Computed values

Q: What does DFT (r2SCAN) give for an In atom (neighbours O at 2.10, 2.16, 2.19, 2.25, 2.25 and 2.43 Å; nearest metal In at 3.10 Å; 2.49 Å from the defect) at interstitial H (charge 0; as H on metal; nearest metals Zn at 1.8 Å, Zn at 1.9 Å, In at 2.5 Å, Ga at 2.8 Å and Zn at 3.4 Å) in InGaZnO$_4$ quenched into the amorphous state at 3 K ps⁻¹ (remark: a learned potential made the glass; the structure isn't a minimum in HSE06; this method's Ga and In couplings were 30 to 70% too small in two measured radicals; the isotropic part lacks core polarization; this form is never the stable one in HSE06)?
A: The isotropic hyperfine interaction with the indium-115 nucleus is -78.1 MHz, the ¹¹⁵In HFCC (smallest-magnitude principal component) is -76.8 MHz, the middle eigenvalue of the In-115 hyperfine matrix (ordered by magnitude) is -77.2 MHz and the A$_{max}$(¹¹⁵In) (hyperfine principal value of largest magnitude) is -80.2 MHz.

Task: estimate the HSE06 on r2SCAN geometries result for an In atom (neighbours O at 2.06, 2.10, 2.20, 2.20, 2.45 and 2.48 Å; nearest metal Ga at 3.01 Å; 5.13 Å from the defect) at an O vacancy (charge +1; the missing O was bonded to 1 In and 2 Ga; nearest metals Ga at 1.8 Å, In at 2.3 Å, Ga at 2.6 Å, Ga at 3.4 Å and Ga at 3.8 Å) in amorphous In-Ga-Zn oxide (In:Ga:Zn = 2:3:1) (remark: not checked against measurements; a learned potential made the glass; this method's Ga and In couplings were 30 to 70% too small in two measured radicals; the isotropic part lacks core polarization; this form is never the stable one in HSE06).
Answer: isotropic hyperfine interaction with the indium-115 nucleus 66.4 MHz, ¹¹⁵In HFCC (smallest-magnitude principal component) 64.3 MHz, middle eigenvalue of the In-115 hyperfine matrix (ordered by magnitude) 64.6 MHz and A$_{max}$(¹¹⁵In) (hyperfine principal value of largest magnitude) 70.4 MHz

Q: What does DFT (r2SCAN) give for an In atom (neighbours O at 2.13, 2.18, 2.20, 2.22 and 2.46 Å; nearest metal Zn at 3.15 Å; 1.93 Å from the defect) with the most spin in its sphere at an O vacancy (charge +1; the missing O was bonded to 1 In, 1 Ga and 1 Zn; nearest metals In at 1.9 Å, Zn at 2.0 Å, Ga at 2.7 Å, Zn at 3.4 Å and Ga at 3.5 Å) in amorphous oxide with a metal composition of In:Ga:Zn = 1:2:1 (remark: not checked against measurements; a learned potential made the glass; it may ionize in a larger cell; this method's Ga and In couplings were 30 to 70% too small in two measured radicals; the isotropic part lacks core polarization; this form is never the stable one in HSE06)?
A: The isotropic hyperfine interaction with the indium-115 nucleus is 3721 MHz, the ¹¹⁵In HFCC (smallest-magnitude principal component) is 3656 MHz, the middle eigenvalue of the In-115 hyperfine matrix (ordered by magnitude) is 3657 MHz and the A$_{max}$(¹¹⁵In) (hyperfine principal value of largest magnitude) is 3852 MHz.

Q: What does LAK on r2SCAN geometries give for an In atom (neighbours O at 2.08, 2.08, 2.21 and 2.37 Å; nearest metal In at 3.06 Å; 2.01 Å from the defect) with the most spin in its sphere at an O vacancy (charge +1; the missing O was bonded to 4 In; nearest metals In at 2.0 Å, In at 2.3 Å, In at 2.4 Å, In at 2.8 Å and In at 4.0 Å) in In$_2$O$_3$ in the amorphous state (remark: not checked against measurements; a learned potential made the glass; it may ionize in a larger cell; the isotropic part lacks core polarization; this form is never the stable one in HSE06)?
A: The isotropic hyperfine interaction with the indium-115 nucleus is 3406 MHz, the ¹¹⁵In HFCC (smallest-magnitude principal component) is 3327 MHz, the middle eigenvalue of the In-115 hyperfine matrix (ordered by magnitude) is 3336 MHz and the A$_{max}$(¹¹⁵In) (hyperfine principal value of largest magnitude) is 3554 MHz.

Task: estimate the LAK on r2SCAN geometries result for an In atom (neighbours O at 2.08, 2.10, 2.12 and 2.14 Å; nearest metal Ga at 2.99 Å; 1.84 Å from the defect) at an O vacancy holding one H (charge 0; as H on metal; the missing O was bonded to 3 In and 1 Zn; nearest metals Ga at 1.7 Å, In at 1.8 Å, In at 2.3 Å, Zn at 2.9 Å and In at 3.6 Å) in amorphous In-Ga-Zn oxide (In:Ga:Zn = 2:1:1) (remark: not checked against measurements; a learned potential made the glass; the isotropic part lacks core polarization; this form is never the stable one in HSE06).
Answer: isotropic hyperfine interaction with the indium-115 nucleus 451 MHz, ¹¹⁵In HFCC (smallest-magnitude principal component) 423 MHz, middle eigenvalue of the In-115 hyperfine matrix (ordered by magnitude) 426 MHz and A$_{max}$(¹¹⁵In) (hyperfine principal value of largest magnitude) 504 MHz

Q: What does LAK on r2SCAN geometries give for an In atom (neighbours O at 2.04, 2.08, 2.16 and 2.51 Å; nearest metal In at 3.10 Å; 1.86 Å from the defect) with the most spin in its sphere at an O vacancy (charge +1; the missing O was bonded to 3 In and 1 Ga; nearest metals In at 1.9 Å, In at 2.1 Å, Ga at 2.2 Å, In at 2.7 Å and Ga at 3.3 Å) in amorphous In-Ga oxide (In:Ga = 2:1) (remark: not checked against measurements; a learned potential made the glass; the isotropic part lacks core polarization; this form is never the stable one in HSE06)?
A: The isotropic hyperfine interaction with the indium-115 nucleus is 3571 MHz, the ¹¹⁵In HFCC (smallest-magnitude principal component) is 3471 MHz, the middle eigenvalue of the In-115 hyperfine matrix (ordered by magnitude) is 3477 MHz and the A$_{max}$(¹¹⁵In) (hyperfine principal value of largest magnitude) is 3764 MHz.

Q: What does LAK on r2SCAN geometries give for an In atom (neighbours O at 2.10, 2.14, 2.14, 2.23, 2.24 and 2.45 Å; nearest metal Ga at 3.09 Å; 2.8 Å from the defect) at interstitial H (charge 0; as H on metal; nearest metals Zn at 1.7 Å, Zn at 1.9 Å, Zn at 2.7 Å, In at 2.8 Å and Zn at 2.8 Å) in amorphous oxide with a metal composition of In:Ga:Zn = 1:3:2 (remark: a learned potential made the glass; the isotropic part lacks core polarization; this form is never the stable one in HSE06)?
A: The isotropic hyperfine interaction with the indium-115 nucleus is -23.8 MHz, the ¹¹⁵In HFCC (smallest-magnitude principal component) is -23.1 MHz, the middle eigenvalue of the In-115 hyperfine matrix (ordered by magnitude) is -23.9 MHz and the A$_{max}$(¹¹⁵In) (hyperfine principal value of largest magnitude) is -24.4 MHz.

Task: estimate the HSE06 on r2SCAN geometries result for an In atom (neighbours O at 2.06, 2.13, 2.16, 2.19 and 2.22 Å; nearest metal In at 3.22 Å; 2.58 Å from the defect) at an O vacancy holding one H (charge 0; as H on metal; the missing O was bonded to 4 In; nearest metals In at 2.1 Å, In at 2.1 Å, In at 2.6 Å, In at 2.6 Å and In at 2.9 Å) in amorphous oxide with a metal composition of In:Ga:Zn = 3:1:1 (remark: not checked against measurements; a learned potential made the glass; it may ionize in a larger cell; this method's Ga and In couplings were 30 to 70% too small in two measured radicals; the isotropic part lacks core polarization; this form is never the stable one in HSE06).
Answer: isotropic hyperfine interaction with the indium-115 nucleus 296 MHz, ¹¹⁵In HFCC (smallest-magnitude principal component) 280 MHz, middle eigenvalue of the In-115 hyperfine matrix (ordered by magnitude) 282 MHz and A$_{max}$(¹¹⁵In) (hyperfine principal value of largest magnitude) 326 MHz

Task: estimate the HSE06 on r2SCAN geometries result for an In atom (neighbours O at 2.08, 2.12, 2.14 and 2.15 Å; H at 1.86 Å; nearest metal Zn at 3.13 Å; 1.86 Å from the defect) at an O vacancy holding two H (charge +1; as two H on metals; the missing O was bonded to 2 In and 2 Zn; nearest metals Zn at 2.1 Å, In at 2.3 Å, In at 2.5 Å, In at 3.0 Å and Zn at 3.3 Å) in amorphous InZnO_x (In/Zn = 2/1) (remark: a learned potential made the glass; the structure isn't a minimum in HSE06; this method's Ga and In couplings were 30 to 70% too small in two measured radicals; the isotropic part lacks core polarization; this form is never the stable one in HSE06).
Answer: isotropic hyperfine interaction with the indium-115 nucleus -194 MHz, ¹¹⁵In HFCC (smallest-magnitude principal component) -174 MHz, middle eigenvalue of the In-115 hyperfine matrix (ordered by magnitude) -201 MHz and A$_{max}$(¹¹⁵In) (hyperfine principal value of largest magnitude) -208 MHz

Task: estimate the DFT (r2SCAN) result for an In atom (neighbours O at 2.12, 2.16, 2.21, 2.23, 2.28 and 2.28 Å; nearest metal Zn at 3.05 Å; 3.59 Å from the defect) at an O vacancy (charge +1; the missing O was bonded to 2 In and 1 Zn; nearest metals Zn at 1.8 Å, In at 2.2 Å, In at 2.3 Å, Zn at 3.2 Å and Zn at 3.3 Å) in amorphous InZnO_x (In/Zn = 1/3) (remark: not checked against measurements; a learned potential made the glass; it may ionize in a larger cell; this method's Ga and In couplings were 30 to 70% too small in two measured radicals; the isotropic part lacks core polarization; this form is never the stable one in HSE06).
Answer: isotropic hyperfine interaction with the indium-115 nucleus 58.0 MHz, ¹¹⁵In HFCC (smallest-magnitude principal component) 57.4 MHz, middle eigenvalue of the In-115 hyperfine matrix (ordered by magnitude) 57.6 MHz and A$_{max}$(¹¹⁵In) (hyperfine principal value of largest magnitude) 59.1 MHz

Task: estimate the HSE06 on r2SCAN geometries result for an In atom (neighbours O at 2.08, 2.11, 2.14, 2.15 and 2.23 Å; nearest metal Zn at 3.06 Å; 4.76 Å from the defect) at an O vacancy (charge +1; the missing O was bonded to 2 In, 1 Ga and 1 Zn; nearest metals Ga at 1.9 Å, In at 2.1 Å, Zn at 2.5 Å, In at 2.7 Å and Ga at 3.0 Å) in amorphous oxide with a metal composition of In:Ga:Zn = 1:1:2 (remark: not checked against measurements; a learned potential made the glass; this method's Ga and In couplings were 30 to 70% too small in two measured radicals; the isotropic part lacks core polarization; this form is never the stable one in HSE06).
Answer: isotropic hyperfine interaction with the indium-115 nucleus 141 MHz, ¹¹⁵In HFCC (smallest-magnitude principal component) 136 MHz, middle eigenvalue of the In-115 hyperfine matrix (ordered by magnitude) 136 MHz and A$_{max}$(¹¹⁵In) (hyperfine principal value of largest magnitude) 150 MHz

Task: estimate the LAK on r2SCAN geometries result for an In atom (neighbours O at 2.05, 2.11, 2.12, 2.19 and 2.28 Å; nearest metal In at 3.06 Å; 4.38 Å from the defect) at an O vacancy (charge +1; the missing O was bonded to 1 In and 2 Ga; nearest metals Ga at 1.8 Å, In at 1.9 Å, Ga at 2.9 Å, In at 3.0 Å and Zn at 3.3 Å) in amorphous oxide with a metal composition of In:Ga:Zn = 4:2:3 (remark: not checked against measurements; a learned potential made the glass; the isotropic part lacks core polarization; this form is never the stable one in HSE06).
Answer: isotropic hyperfine interaction with the indium-115 nucleus 67.4 MHz, ¹¹⁵In HFCC (smallest-magnitude principal component) 64.4 MHz, middle eigenvalue of the In-115 hyperfine matrix (ordered by magnitude) 64.8 MHz and A$_{max}$(¹¹⁵In) (hyperfine principal value of largest magnitude) 73.0 MHz

Q: What does LAK on r2SCAN geometries give for an In atom (neighbours O at 2.05, 2.09, 2.12 and 2.17 Å; nearest metal Ga at 3.00 Å; 2.14 Å from the defect) with the most spin in its sphere at an O vacancy (charge +1; the missing O was bonded to 3 In and 1 Ga; nearest metals Ga at 2.1 Å, In at 2.1 Å, In at 2.3 Å, In at 2.5 Å and Ga at 3.3 Å) in amorphous InGaO_x (In/Ga = 1/1) (remark: not checked against measurements; a learned potential made the glass; the isotropic part lacks core polarization; this form is never the stable one in HSE06)?
A: The isotropic hyperfine interaction with the indium-115 nucleus is 2234 MHz, the ¹¹⁵In HFCC (smallest-magnitude principal component) is 2151 MHz, the middle eigenvalue of the In-115 hyperfine matrix (ordered by magnitude) is 2158 MHz and the A$_{max}$(¹¹⁵In) (hyperfine principal value of largest magnitude) is 2392 MHz.

Task: estimate the HSE06 on r2SCAN geometries result for an In atom (neighbours O at 2.03, 2.06, 2.09 and 2.14 Å; nearest metal Zn at 3.19 Å; 5.13 Å from the defect) at an O vacancy (charge +1; the missing O was bonded to 4 Zn; nearest metals Zn at 1.9 Å, Zn at 2.0 Å, Zn at 2.3 Å, Zn at 2.5 Å and Zn at 2.6 Å) in amorphous oxide with a metal composition of In:Ga:Zn = 1:3:6 (remark: not checked against measurements; a learned potential made the glass; it may ionize in a larger cell; this method's Ga and In couplings were 30 to 70% too small in two measured radicals; the isotropic part lacks core polarization; this form is never the stable one in HSE06).
Answer: isotropic hyperfine interaction with the indium-115 nucleus 155 MHz, ¹¹⁵In HFCC (smallest-magnitude principal component) 153 MHz, middle eigenvalue of the In-115 hyperfine matrix (ordered by magnitude) 155 MHz and A$_{max}$(¹¹⁵In) (hyperfine principal value of largest magnitude) 157 MHz

Task: estimate the LAK on r2SCAN geometries result for an In atom (neighbours O at 2.06, 2.12, 2.21, 2.23, 2.28 and 2.57 Å; nearest metal In at 3.18 Å; 4.34 Å from the defect) at an O vacancy (charge +1; the missing O was bonded to 4 In; nearest metals In at 2.0 Å, In at 2.3 Å, In at 2.4 Å, In at 2.6 Å and In at 3.7 Å) in amorphous In-Ga-Zn oxide (In:Ga:Zn = 5:1:3) (remark: not checked against measurements; a learned potential made the glass; it may ionize in a larger cell; the isotropic part lacks core polarization; this form is never the stable one in HSE06).
Answer: isotropic hyperfine interaction with the indium-115 nucleus 106 MHz, ¹¹⁵In HFCC (smallest-magnitude principal component) 104 MHz, middle eigenvalue of the In-115 hyperfine matrix (ordered by magnitude) 104 MHz and A$_{max}$(¹¹⁵In) (hyperfine principal value of largest magnitude) 109 MHz

Task: estimate the LAK on r2SCAN geometries result for an In atom (neighbours O at 2.08, 2.11, 2.17, 2.21, 2.28 and 2.47 Å; nearest metal Zn at 3.15 Å; 5.01 Å from the defect) at an O vacancy (charge +1; the missing O was bonded to 3 Ga; nearest metals Ga at 1.7 Å, Ga at 2.0 Å, Ga at 2.1 Å, Ga at 2.8 Å and Ga at 3.4 Å) in amorphous oxide with a metal composition of In:Ga:Zn = 1:4:1 (remark: not checked against measurements; a learned potential made the glass; the isotropic part lacks core polarization; this form is never the stable one in HSE06).
Answer: isotropic hyperfine interaction with the indium-115 nucleus 156 MHz, ¹¹⁵In HFCC (smallest-magnitude principal component) 153 MHz, middle eigenvalue of the In-115 hyperfine matrix (ordered by magnitude) 153 MHz and A$_{max}$(¹¹⁵In) (hyperfine principal value of largest magnitude) 162 MHz

Q: What does DFT (r2SCAN) give for an In atom (neighbours O at 2.07, 2.10, 2.11, 2.20 and 2.30 Å; nearest metal Ga at 3.10 Å; 2.27 Å from the defect) at an O vacancy (charge +1; the missing O was bonded to 1 In and 2 Ga; nearest metals Ga at 1.8 Å, Ga at 2.0 Å, In at 2.3 Å, In at 3.3 Å and Ga at 3.5 Å) in amorphous InGaO_x (In/Ga = 1/2) (remark: not checked against measurements; a learned potential made the glass; it may ionize in a larger cell; this method's Ga and In couplings were 30 to 70% too small in two measured radicals; the isotropic part lacks core polarization; this form is never the stable one in HSE06)?
A: The isotropic hyperfine interaction with the indium-115 nucleus is 217 MHz, the ¹¹⁵In HFCC (smallest-magnitude principal component) is 211 MHz, the middle eigenvalue of the In-115 hyperfine matrix (ordered by magnitude) is 211 MHz and the A$_{max}$(¹¹⁵In) (hyperfine principal value of largest magnitude) is 229 MHz.

Q: What does HSE06 on r2SCAN geometries give for an In atom (neighbours O at 2.05, 2.10, 2.12, 2.14 and 2.18 Å; nearest metal Zn at 2.99 Å; 2.8 Å from the defect) at interstitial H (charge 0; as H on metal; nearest metals Zn at 2.0 Å, In at 2.2 Å, Zn at 2.6 Å, In at 2.8 Å and In at 3.1 Å) in amorphous In-Ga-Zn oxide (In:Ga:Zn = 4:1:1) (remark: a learned potential made the glass; the structure isn't a minimum in HSE06; this method's Ga and In couplings were 30 to 70% too small in two measured radicals; the isotropic part lacks core polarization; this form is never the stable one in HSE06)?
A: The isotropic hyperfine interaction with the indium-115 nucleus is -56.0 MHz, the ¹¹⁵In HFCC (smallest-magnitude principal component) is -54.0 MHz, the middle eigenvalue of the In-115 hyperfine matrix (ordered by magnitude) is -56.5 MHz and the A$_{max}$(¹¹⁵In) (hyperfine principal value of largest magnitude) is -57.5 MHz.

Task: estimate the HSE06 on r2SCAN geometries result for an In atom (neighbours O at 2.01, 2.07, 2.11 and 2.14 Å; nearest metal In at 3.14 Å; 2.53 Å from the defect) at an O vacancy (charge +1; the missing O was bonded to 3 In and 1 Zn; nearest metals In at 2.1 Å, In at 2.5 Å, Zn at 2.6 Å, In at 2.9 Å and Zn at 3.4 Å) in amorphous InZnO_x (In/Zn = 1/1) (remark: not checked against measurements; a learned potential made the glass; it may ionize in a larger cell; this method's Ga and In couplings were 30 to 70% too small in two measured radicals; the isotropic part lacks core polarization; this form is never the stable one in HSE06).
Answer: isotropic hyperfine interaction with the indium-115 nucleus 267 MHz, ¹¹⁵In HFCC (smallest-magnitude principal component) 250 MHz, middle eigenvalue of the In-115 hyperfine matrix (ordered by magnitude) 254 MHz and A$_{max}$(¹¹⁵In) (hyperfine principal value of largest magnitude) 297 MHz

Task: estimate the DFT (r2SCAN) result for an In atom (neighbours O at 2.05, 2.07, 2.11 and 2.12 Å; nearest metal Zn at 2.95 Å; 2.16 Å from the defect) at an O vacancy (charge +1; the missing O was bonded to 3 In; nearest metals In at 2.1 Å, In at 2.2 Å, In at 2.6 Å, In at 3.3 Å and Zn at 3.5 Å) in amorphous oxide with a metal composition of In:Ga:Zn = 2:1:2 (remark: not checked against measurements; a learned potential made the glass; this method's Ga and In couplings were 30 to 70% too small in two measured radicals; the isotropic part lacks core polarization; this form is never the stable one in HSE06).
Answer: isotropic hyperfine interaction with the indium-115 nucleus 439 MHz, ¹¹⁵In HFCC (smallest-magnitude principal component) 423 MHz, middle eigenvalue of the In-115 hyperfine matrix (ordered by magnitude) 424 MHz and A$_{max}$(¹¹⁵In) (hyperfine principal value of largest magnitude) 471 MHz

Task: estimate the HSE06 on r2SCAN geometries result for the metal with the most spin at an O vacancy (charge +1) in amorphous oxide with a metal composition of In:Ga:Zn = 3:2:1 (remark: not checked against measurements; a learned potential made the glass; this method's Ga and In couplings were 30 to 70% too small in two measured radicals; the isotropic part lacks core polarization; such forms are almost never the stable ones; most sites may ionize in a larger cell).
Answer: isotropic ¹¹⁵In hyperfine coupling (mean over 8 sites where that is In) 3153 MHz, A$_{iso}$(¹¹⁵In) (min. of 8 sites where that metal is In) 1774 MHz, A$_{iso}$(¹¹⁵In) (max. of 8 sites where that metal is In) 4702 MHz, scatter (1σ) of the isotropic ¹¹⁵In hyperfine coupling (over 8 sites where that is In) 985 MHz, isotropic ¹¹⁵In hyperfine coupling (mean over the 5 sites where it's bonded to 4 O) 2983 MHz and isotropic ¹¹⁵In hyperfine coupling (mean over the 3 sites where it's bonded to 5 O) 3437 MHz

Q: What does DFT (r2SCAN) give for an In atom (neighbours O at 2.10, 2.13, 2.17, 2.17, 2.48 and 2.50 Å; nearest metal Zn at 3.10 Å; 4.75 Å from the defect) at an O vacancy (charge +1; the missing O was bonded to 2 In and 1 Zn; nearest metals Zn at 1.7 Å, In at 2.1 Å, In at 2.1 Å, Zn at 2.9 Å and Zn at 3.2 Å) in amorphous InZnO_x (In/Zn = 1/2) (remark: not checked against measurements; a learned potential made the glass; this method's Ga and In couplings were 30 to 70% too small in two measured radicals; the isotropic part lacks core polarization; this form is never the stable one in HSE06)?
A: The isotropic hyperfine interaction with the indium-115 nucleus is 84.5 MHz, the ¹¹⁵In HFCC (smallest-magnitude principal component) is 82.3 MHz, the middle eigenvalue of the In-115 hyperfine matrix (ordered by magnitude) is 82.8 MHz and the A$_{max}$(¹¹⁵In) (hyperfine principal value of largest magnitude) is 88.5 MHz.

Task: estimate the HSE06 on r2SCAN geometries result for an In atom (neighbours O at 2.07, 2.10, 2.13 and 2.13 Å; H at 2.27 Å; nearest metal In at 3.22 Å; 2.27 Å from the defect) at interstitial H (charge 0; as H on metal; nearest metals In at 2.3 Å, Ga at 2.3 Å, In at 2.4 Å, Ga at 2.4 Å and Ga at 2.9 Å) in amorphous oxide with a metal composition of In:Ga:Zn = 2:2:1 (remark: a learned potential made the glass; this method's Ga and In couplings were 30 to 70% too small in two measured radicals; the isotropic part lacks core polarization; this form is never the stable one in HSE06).
Answer: isotropic hyperfine interaction with the indium-115 nucleus -168 MHz, ¹¹⁵In HFCC (smallest-magnitude principal component) -153 MHz, middle eigenvalue of the In-115 hyperfine matrix (ordered by magnitude) -173 MHz and A$_{max}$(¹¹⁵In) (hyperfine principal value of largest magnitude) -177 MHz

Task: estimate the DFT (r2SCAN) result for an In atom (neighbours O at 2.13, 2.15, 2.15, 2.22, 2.24 and 2.26 Å; nearest metal Zn at 2.97 Å; 4.42 Å from the defect) at interstitial H (charge 0; as H on metal; nearest metals Zn at 1.7 Å, In at 2.3 Å, In at 2.5 Å, In at 3.1 Å and Zn at 3.2 Å) in amorphous oxide with a metal composition of In:Ga:Zn = 5:1:6 (remark: a learned potential made the glass; the structure isn't a minimum in HSE06; this method's Ga and In couplings were 30 to 70% too small in two measured radicals; the isotropic part lacks core polarization; this form is never the stable one in HSE06).
Answer: isotropic hyperfine interaction with the indium-115 nucleus -33.3 MHz, ¹¹⁵In HFCC (smallest-magnitude principal component) -31.1 MHz, middle eigenvalue of the In-115 hyperfine matrix (ordered by magnitude) -33.9 MHz and A$_{max}$(¹¹⁵In) (hyperfine principal value of largest magnitude) -35.0 MHz

Task: estimate the DFT (r2SCAN) result for an In atom (neighbours O at 2.11, 2.11 and 2.14 Å; nearest metal In at 3.16 Å; 1.76 Å from the defect) with the most spin in its sphere at an O vacancy (charge +1; the missing O was bonded to 1 In, 1 Ga and 2 Zn; nearest metals In at 1.8 Å, Zn at 2.2 Å, Zn at 2.6 Å, Ga at 3.0 Å and Ga at 3.6 Å) in amorphous In-Ga-Zn oxide (In:Ga:Zn = 3:1:2) (remark: not checked against measurements; a learned potential made the glass; this method's Ga and In couplings were 30 to 70% too small in two measured radicals; the isotropic part lacks core polarization; this form is never the stable one in HSE06).
Answer: isotropic hyperfine interaction with the indium-115 nucleus 4696 MHz, ¹¹⁵In HFCC (smallest-magnitude principal component) 4608 MHz, middle eigenvalue of the In-115 hyperfine matrix (ordered by magnitude) 4611 MHz and A$_{max}$(¹¹⁵In) (hyperfine principal value of largest magnitude) 4867 MHz